With r2SCAN+rVV10, we obtain for the TiO2-terminated (001) face of tetragonal SrTiO3, bare to begin with, after each of 0.8 O per nm² is replaced by 2 F (A = 1.21 nm² per surface cell) (remark: from a provisional projection) an average F–Sr ICOHP of added F atoms bonded to 2 Sr and 2 Ti of -0.59 eV, a mean F–Sr ICOBI bond order of added F atoms bonded to 2 Sr and 2 Ti of 0.05, an average F–Ti ICOHP of added F atoms bonded to 2 Sr and 2 Ti of -2.14 eV and a mean Ti–F bond order ICOBI for added F bonded to 2 Sr and 2 Ti of 0.23.
Calculations on an O atom (bonded to 3 In and 1 Ga; 3.06 Å from the defect) at an O vacancy (charge 0; the missing O was bonded to 3 In; nearest metals In at 1.7 Å, In at 1.9 Å, In at 2.0 Å, In at 3.6 Å and Zn at 3.7 Å) in amorphous In-Ga-Zn oxide (In:Ga:Zn = 3:1:1) with r2SCAN meta-GGA (remark: not checked against measurements; a learned potential made the glass; with the core hole its sign may differ) yield an initial-state oxygen 1s core-electron binding energy minus its mean value in the film without defects of 0.41 eV and an initial-state O 1s core-level binding energy shift relative to the same atom in the defect-free structure of 0.15 eV.
With r2SCAN meta-GGA, we obtain for an O atom (bonded to 1 In and 2 Ga; to 2 Ga without the defect; 3.52 Å from the defect) at an O vacancy (charge 0; the missing O was bonded to 1 In and 2 Ga; nearest metals Ga at 1.4 Å, In at 2.0 Å, Ga at 2.7 Å, Ga at 2.9 Å and Ga at 3.3 Å) in a-In-Ga-O (cation ratio In:Ga = 1:5) (remark: not checked against measurements; a learned potential made the glass; with the core hole its sign may differ) an initial-state oxygen 1s core-electron binding energy minus its mean value in the film without defects of -0.84 eV and an initial-state O 1s core-level binding energy shift relative to the same atom in the defect-free structure of 0.65 eV.
Calculations on Fe on Ga's site next to interstitial Li in wurtzite GaN [P63mc] (charge 0, Cs symmetry, local vibrational mode: the 3rd highest of 6, in a phonon gap) with r2SCAN meta-GGA (remark: its lab check passed, but had no case like this) yield an isotope shift Δω of the harmonic mode frequency for the ⁶Li defect relative to the ⁷Li defect of 20.2 1/cm.
With B3LYP-D4/C-PCM, we obtain for the second transition state in the aqueous cleavage of the In-P bond of In(OH)2(H2O)-PH2 (a cluster model of InP) by HF (4 further explicit waters, etchant at 1 mol/L, a path on which the metal first binds the new group; at this point: In-F forms) a r(In–P_leaving) of 2.618 Å, a modulus of the imaginary frequency ω_i of 50 1/cm, a bond-forming In–F distance of 3.329 Å and an entering group–reaction centre–leaving group angle of 68 degrees.
Calculations on the reaction Si-O + NH3 → Si-NH2 + H-O of one molecule with one Si-O bond in amorphous SiOₓ with x = 1.5 (modelled as Si44O66) (at one 1.61 Å bond picked as typical, with the attacked Si bonded to 4 O, and the leaving O to 2 Si at an angle of 165° to the bond) with r2SCAN on r2SCAN+rVV10 geometries (remark: not checked against measurements; the glass is a bond-switching model; other bonds change too) yield an energy of the molecular precursor state relative to the gas-phase molecule plus the empty glass of -0.36 eV.
With rev-vdW-DF2, we obtain for Zr(C2H4)I3 at Al-terminated ZrAl3(110) (D0₂₃ phase) a smallest bond length between Zr of the adsorbate and Al of the surface of 2.86 Å, a minimum Zr(ads)-Zr(surf) bond distance of 3.04 Å, a smallest bond length between C of the adsorbate and Al of the surface of 2.04 Å, a smallest bond length between I of the adsorbate and Al of the surface of 2.77 Å, a length of the Zr–C bond in the adsorbed state of 2.54 Å and a d_C–C of the adsorbed species of 1.54 Å.
With DFT (PBEsol), we obtain for Si2N2O [No. 36] (sinoite-type, c < b < a setting, (001)[110] shear, all other stress components relaxed) (remark: past the peak, where the crystal may have given way) a true (Cauchy) shear stress when sheared by 28.4% of 15.8 GPa.
Calculations on solute Ge atoms in ZrC [No. 225] (chemical potentials bounded by the elemental phases or spontaneous vacancy formation, competing compounds not considered) with r2SCAN meta-GGA (remark: not checked against measurements) yield a Q_int (equilibrium, Zr-rich, from the most stable site) of 6.94 eV and a Q_int (equilibrium, C-rich, from the most stable site) of 5.79 eV.
With rev-vdW-DF2, we obtain for the band of the S-H stretch of SH bonded to Hf (one mode per cell) at the reacting site after the step O-Hf(OMe)3* + H2S → O-Hf(OMe)2(SH)* + MeOH (earlier: Hf(OMe)4 monomer binds at O-H and loses OMe as MeOH) on α-cristobalite SiO2(101) with a single-silanol density of 4.9 nm⁻² (A_cell = 1.6 nm²) (remark: the product may have lower forms) an average length of the stretching bonds of 1.354 Å.
Calculations on an O atom (bonded to 3 In and 1 Zn; 3.10 Å from the defect) at an O vacancy holding one H (charge +1; as H on metal; the missing O was bonded to 1 In and 2 Zn; nearest metals Zn at 1.8 Å, Zn at 1.9 Å, In at 2.0 Å, In at 3.2 Å and In at 3.7 Å) in a-In-Zn-O (cation ratio In:Zn = 5:1) with LAK on r2SCAN geometries (remark: such values missed their lab check; a learned potential made the glass) yield a ¹⁷O NMR quadrupolar coupling parameter C_Q of 1.44 MHz.
Calculations on Rh(111)/Ru(0001) (coherent interface, interfacial solute: Ti) (A = 0.75 nm² per solute, coincidence lattice of 1:1 surface meshes, azimuthal rotation 0°, Ru strained by -0.6% and -0.6%) with r2SCAN meta-GGA (remark: this method missed its lab check; an idealized interface, with no sites tried inside the Ru; the host has moments that may be an artifact; the conductor would break within itself first) yield a ΔW_sep per solute atom (Rice-Wang), solute on the Ru fracture surface, negative for embrittlement of 1.73 eV and a ΔW_sep (solute on the Ru fracture surface) of 0.37 J/m^2.
Calculations on interstitial H near the a-Al2O3/a-SiO2 interface (d = 3.0 Å from interface 1 into a-Al2O3, bonding: 1 O (q = +1), 2 Al (q = -1)) with HSE06 hybrid DFT (remark: one site in one model; a metastable level; includes a wider rearrangement of the stack; the H stays a proton, with its electrons on the stack's own atoms; its depth differs with its charge; this method missed its lab check) yield a thermodynamic charge-state transition energy (+1/0) measured from the valence band top of amorphous Al2O3 of 4.70 eV, a trap depth below the conduction band of amorphous Al2O3, +1/0 transition of 0.74 eV, a thermodynamic charge-state transition energy (+1/0) measured from the valence band top of amorphous SiO2 of 5.22 eV and a trap depth below the conduction band of amorphous SiO2, +1/0 transition of 2.25 eV.
Calculations on Co(tmeda)Cl2 adsorbed on Si-terminated CoSi2(111) precovered with 5.4 CH3 per nm² (1.49 nm² cell, tmeda: tetramethylethylenediamine) with rev-vdW-DF2 (remark: this method missed its lab check on clean surfaces; the surface itself rearranges) yield an adsorption energy (negative values indicate binding) of -2.10 eV.
With r2SCAN meta-GGA, we obtain for an O atom (neighbours Ga at 1.81 Å (which has 4 O), Ga at 1.88 Å (4 O), In at 2.18 Å (4 O); 3.3 Å from the defect) at an O vacancy with one H 2.4 Å away (charge 0; as H on metal; the missing O was bonded to 2 In and 1 Zn; the metals nearest to the vacant site are In at 1.9 Å, In at 2.3 Å, Zn at 2.4 Å, In at 3.2 Å and Zn at 3.3 Å) in InGaZnO4 (amorphous, low density, 5.53 g/cm³) (remark: a learned potential made the glass; this form is never the stable one in HSE06) a s contribution to the local spin moment in the PAW sphere of 0.006 electrons and a spin-up minus spin-down p occupancy of the atom's PAW sphere of 0.033 electrons.
Calculations on a layer of adsorbed OH on aluminum-terminated Ni2Al3 (10-11) (lateral cell area: 1.21 nm²) with optB88-vdW//rev-vdW-DF2 (remark: not checked against measurements; the surface itself rearranges; at best metastable in rev-vdW-DF2) yield an E_f per adsorbate at 14.1 nm⁻² (average, referenced to H2O(g) and H2(g)) of -1.65 eV, an E_f per adsorbate at 14.9 nm⁻² (average, referenced to H2O(g) and H2(g)) of -1.61 eV, an E_f per adsorbate at 16.5 nm⁻² (average, referenced to H2O(g) and H2(g)) of -1.52 eV and an E_f per adsorbate at 17.4 nm⁻² (average, referenced to H2O(g) and H2(g)) of -1.45 eV.
With PW6B95-D3(BJ)//ωB97X-D3(BJ), we obtain for the gas-phase protolysis In(CH3)3 + (CH3)2NNH2 → In(CH3N(CH3)NH)(CH3)2 + CH4 an enthalpy change of the reaction at 298 K of -52.4 kJ/mol.
Calculations on the reaction Ta(NH3)Cp(CO)2* → Ta(NH2)Cp(CO)2* + H* on N-terminated ε-TaN(10-11) with optB88-vdW//rev-vdW-DF2 (remark: the same calculation in rev-vdW-DF2 missed its lab check; a bond is so stretched that an adsorbate may be little more than its pieces; a pose with a barely broken bond is lower) yield an activation energy from the adsorbed reactant of 0.75 eV.
With B3LYP-D4/C-PCM, we obtain for the second transition-state structure of H3PO4-mediated Ge-O bond rupture in aqueous GeF3-OSi(OH)3 (Ge silicate cluster) (3 further explicit waters, etchant at 1 mol/L, associative path; at this point: H transfer) a r(Ge–O_leaving) of 1.744 Å and a modulus of the imaginary frequency ω_i of 389 1/cm.
With HISS + one-dimensional multiphonon theory with HSE06 coupling, we obtain for a pair made of substitutional P and substitutional P in diamond-cubic Ge [No. 227] (total magnetic moment 1 μB for q = +1 and 0 μB for q = 0) (remark: the pair isn't bound at some charges; other routes probably dominate; depends on where the coupling is taken; such values missed their lab check badly, and real capture can be far faster) a direct multiphonon hole capture cross-section at 300 K, charge state 0 of 1.6e-22 cm².
With r2SCAN+rVV10 with PBEsol's Born charges and ε∞, we obtain for CaTiO3 (perovskite, 8 f.u. cell, 6 Nd in place of Ca, 6 Al in place of Ti) (one SQS, relaxed to zero stress, SG Pm, axes pseudocubic with a ≤ b ≤ c, single-domain state at 0 K, constant-strain) (remark: this method missed its lab check; r2SCAN+rVV10 overestimates undoped CaTiO3's permittivity) a minimum principal static relative permittivity of 21.1, a middle eigenvalue of the static dielectric tensor of 30.8 and a maximum principal static relative permittivity of 31.0.
With LC-ωPBE-D3(BJ)/SMD//B3LYP-D4, we obtain for aqueous Sn–N bond cleavage by H2O2 (O–O bond intact) in the SnF3-NHSn(OH)3 cluster model of an oxidized tin nitride surface (with 3 extra explicit water molecules and 1 M etchant, route where the new group first attaches to the metal) (remark: this method missed its lab check; the metal has fewer neighbors than in many solids, so may react far more easily than its film; the metal may hold too few waters; ωB97M-V's barriers on metals are below measured ones; forms with a further bridge, which can be much lower, were left out) a Gibbs free energy of activation ΔG‡ at 25 °C for the greatest climb from the reactants or any previously reached minimum of 88.6 kJ/mol and a per-bond log10 TST rate (rate in s⁻¹) for 1 M etchant at T = 25 °C of -2.7.
With harmonic transition-state theory on rev-vdW-DF2, we obtain for the reaction Ni(iPr-dad)2* → Ni(CH3CH(CH2)NCHCHNCH(CH3)CH3)(iPr-dad)* + H* on Al-terminated NiAl(100) (iPr-dad: 1,4-diisopropyl-1,4-diazabutadiene) (remark: this method missed its lab check on barriers) a log10 of the rate constant of the forward reaction in s⁻¹ at 200 °C of 2.2, a log10 of the rate constant of the forward reaction in s⁻¹ at 300 °C of 4.1, a log10 of the rate constant of the forward reaction in s⁻¹ at 400 °C of 5.4, a log10 of the reverse reaction rate per site in s⁻¹ at unit coverages and 300 °C of -32.4 and a reactive sticking coefficient at 300 °C (log10) of 0.0.
With optB88-vdW//rev-vdW-DF2, we obtain for N2H4 adsorbed on the (111) face of rhodium already covered with 1.9 cyclopentadienyl ligands per square nanometer (lateral cell area: 1.57 nm²) (remark: the same calculation in rev-vdW-DF2 missed its lab check on clean surfaces; the clean surface's cell may differ in width) an adsorption energy penalty vs. the clean surface (positive = weaker binding) of 0.29 eV.